m-zirconium dioxide, vacancy–lanthanum defect pair (Vac_O–La_Zr), charge +2, spin 1/2, on the O site with 3 Zr at a mean 2.09 Å, about C1 symmetry, nucleus: Zr with 6 O at 1.98 to 2.15 Å, 2.15 Å from the atom with the most spin by r2SCAN on HSE06 geometries (remark: the isotropic part lacks core polarization; in a test radical the isotropic part was over 25% off the all-electron value) => axial ⁹¹Zr hyperfine coupling b (A∥ = a + 2b) 0.22 MHz
HZO (Pc, #7), lanthanum–gallium defect pair (La_Hf–Ga_Hf), polar orthorhombic phase, Hf and Zr in alternate (001) planes, charge -1, spin 1/2, about C1 symmetry, nucleus: Zr with 7 O at 2.05 to 2.24 Å, 2.24 Å from the atom with the most spin by PBEsol on HSE06 geometries (remark: this charge is never the stable one; the isotropic part lacks core polarization) => axial ⁹¹Zr hyperfine coupling b (A∥ = a + 2b) 0.38 MHz